{"formula": "MoZrSi2", "sg": "P21/m", "xc": "PET-OMat-S (machine-learned potential)", "remark": "doubtful: it relaxed to a cell whose proportions differ from the given one's by over 8%", "compression modulus [GPa]": 170}
{"formula": "WTiHfN3", "sg": "I4mm", "xc": "MACE-MPA-0 (machine-learned potential)", "compression modulus [GPa]": 271}
{"formula": "BiSbAlS4Cl", "sg": "Cm", "xc": "SevenNet-l3i5+D3(BJ) (machine-learned potential)", "compression modulus [GPa]": 39}
{"formula": "Bi5ZnBa4", "sg": "C2/m", "xc": "r2SCAN", "compression modulus [GPa]": 29}